PBEsol predicts that Mg2YSi2 [C2/m] has a mean distance from the Mg site to its 8 nearest neighbours of 2.806 Å.